First-principles data

Compound	Space group	Case	Method	Remark	Result
Ca4Y2Mn3Al9	P-3m1	(01-12) surface	r2SCAN meta-GGA	-	E_surf 1.18 J/m²
tetragonal Ti2RhCu2Ge2Si2	P4/mmm, No. 123	-	r2SCAN meta-GGA	-	net spin moment 0.00 μB/atom
orthorhombic Be(NO3)F	I212121, No. 24	-	HSE06 hybrid DFT	-	calculated electronic band gap 5.43 eV
tetragonal Mn2FeGa7N10	P-4m2, No. 115	-	DFT (PBEsol)	-	bulk elastic modulus 199 GPa
tetragonal AgInSn2As4	I-4, No. 82	-	r2SCAN+rVV10	-	net spin moment 0.00 μB/atom
triclinic RuPoBr6	P-1, No. 2	-	HSE06+D3	-	average volume per atom 28.6 A^3/atom
monoclinic SrAcFeTaO6	P21, No. 4	-	r2SCAN+U	-	average volume per atom 13.3 A^3/atom
cubic Sr3Nb4O12	Im-3, No. 204	-	r2SCAN+DMFT at 600 K, paramagnetic	-	ratio of the DMFT effective mass to the band mass 1.14; linear specific-heat coefficient γ (DMFT, per f.u.) 11.4 mJ/(mol K²); largest single-axis instantaneous local moment from dynamical mean-field theory 1.40 Bohr magnetons; max. long-lived local moment mz (DMFT, PM phase) 0.11 Bohr magnetons; energy gap from paramagnetic DMFT 0.0 eV
cubic TiVMn2	Fm-3m, No. 225	double counting: fixed, bands: pbesol, kelvin: 600	PBEsol+DMFT at 600 K with a fixed double counting, paramagnetic	-	energy gap from paramagnetic DMFT 0.0 eV; ratio of the DMFT effective mass to the band mass 1.36; linear specific-heat coefficient γ (DMFT, per f.u.) 10.0 mJ/(mol K²); max. long-lived local moment mz (DMFT, PM phase) 0.28 Bohr magnetons; largest single-axis instantaneous local moment from dynamical mean-field theory 1.97 Bohr magnetons
rhombohedral Ni3BeSi4	R-3m, No. 166	-	r2SCAN meta-GGA	-	G-modulus 101 GPa; Young's modulus 255 GPa
triclinic CaAg4O3	P-1, No. 2	-	r2SCAN meta-GGA	-	crystal density 6.50 g/cm³; energy above the convex hull of competing phases 46 meV/atom; cohesive energy 3.65 eV atom⁻¹; Fermi-level density of states 0.06 per eV per atom
orthorhombic MnFeRu2	Ama2, No. 40	-	DFT (PBEsol)	-	largest local moment 1.43 Bohr magnetons; saturation magnetic polarisation Js 0.01 T; magnitude of the spin polarisation P at the Fermi energy 10 %
orthorhombic RbKAgBi	Ama2, No. 40	-	r2SCAN+rVV10	-	net spin moment 0.00 μB/atom
cubic Hf3N4	I-43d	(100) surface, another cut	r2SCAN meta-GGA	may be polar	E_surf 2.42 J/m²
monoclinic AgTaSb2S6	P21/c, No. 14	-	r2SCAN+rVV10	-	calculated electronic band gap 1.00 eV
K5Ba4Ru2Nb8O30	P4/m	-	r2SCAN meta-GGA	-	formation energy per atom -2.73 eV atom⁻¹
(0 1 0)-oriented orthorhombic NiPdO3 surface	Cmmm, No. 65	-	r2SCAN meta-GGA	perhaps lowered by a distortion	E_surf 1.82 J/m²
orthorhombic LaMgGaTe4	Ama2, No. 40	-	DD-r2SCANH with spin-orbit coupling	-	smallest vertical gap relative to the band gap Eg, both from DD-r2SCANH 0.23 eV
triclinic InNbF8	P1, No. 1	-	r2SCAN+rVV10	-	crystal density 4.08 g/cm³; energy above the convex hull of competing phases 36 meV/atom; cohesive energy 4.77 eV atom⁻¹
tetragonal Cu2NiWS5	I-42m, No. 121	-	r2SCAN+rVV10	-	crystal density 4.89 g/cm³; energy above the convex hull of competing phases 78 meV/atom; cohesive energy 4.58 eV atom⁻¹; Fermi-level density of states 0.20 per eV per atom
orthorhombic Lu3Fe2Si3	Cmcm, No. 63	-	DFT (PBEsol)	-	average volume per atom 16.5 A^3/atom
triclinic SbI2Cl	P1, No. 1	-	r2SCAN+rVV10	-	net spin moment 0.00 μB/atom
BeSc2SiO6	P21/c	-	r2SCAN meta-GGA	-	bulk elastic modulus 232 GPa
tetragonal La2O2Se	I4/mmm, No. 139	-	r2SCAN+rVV10	-	bulk elastic modulus 78 GPa
tetragonal LaMgInTe4	I-4, No. 82	-	DD-r2SCANH with spin-orbit coupling	-	calculated electronic band gap 1.70 eV
tetragonal AlF	P4/nmm, No. 129	-	r2SCAN meta-GGA	-	average volume per atom 11.9 A^3/atom
orthorhombic InOsO4	Pnc2, No. 30	-	r2SCAN meta-GGA	-	net spin moment 0.00 μB/atom
Sc4Co3NiIn2	Amm2	-	r2SCAN meta-GGA	-	formation energy per atom -0.35 eV atom⁻¹
Ca3RhBi3	P-6m2	-	r2SCAN meta-GGA	-	formation energy per atom -0.72 eV atom⁻¹
Co2Be	I4/mcm	(312) surface	r2SCAN meta-GGA	-	E_surf 2.62 J/m²
hexagonal Zn2FeScO5	P63/mmc, No. 194	-	r2SCAN+U	-	largest local moment 3.78 Bohr magnetons; saturation magnetic polarisation Js 0.00 T; energy by which FM order is favored over the best competing order -222 meV per magnetic atom
Bi2FePdO6	P-1	-	r2SCAN+U+rVV10	-	largest local moment 3.81 Bohr magnetons; saturation magnetic polarisation Js 0.00 T; energy by which FM order is favored over the best competing order -34 meV per magnetic atom